Computed values

PBE run on ordered Ga0.5Al0.5N (Pmc2_1), Si atom occupying a Ga lattice site, site fraction 1/8 (remark: doubtful: it includes the strain energy of another functional's geometry) finished: substitutional energy = 0.68 eV
r²SCAN run on SnPbGe2Se4 (Pm) finished: harmonic average of the effective mass of holes over crystal directions = 0.438 mₑ
r²SCAN run on Sc3Al2InN6 (Cm) finished: average distance from In to its 6 nearest neighbors = 2.288 Å, average distance from Al to its 6 nearest neighbors = 2.146 Å
PBE+D4 run on fluorite-type Al2Cu (Fm-3m), (110) surface, 8.1 Å film (remark: doubtful: it includes the strain energy of another functional's geometry) finished: γ_surf = 1.70 J/m^2
r²SCAN run on ordered InAs0.75P0.25 (P-43m) finished: atomic volume = 27.8 Å3/atom
revPBE run on WO3 (P4/nmm), F atom occupying an O lattice site (next to 1 W), doped at 1 in 24, biaxially strained by -0.8% in the (001) plane (remark: doubtful: it relaxed to a cell whose proportions differ from the given one's by over 8%) finished: substitutional energy = -0.94 eV
r²SCAN run on InGaNSb (R3m), (11-20) surface plane, 3.9 Å thick finished: electron affinity (EA) = 3.53 eV
PBE+D4 run on ZnO, (10-10) film, about 8 Å thick, with Se for the outermost O (remark: doubtful) finished: D(E) averaged from about 0.2 eV below to about 0.2 eV above E_F = 0.141 states/eV per atom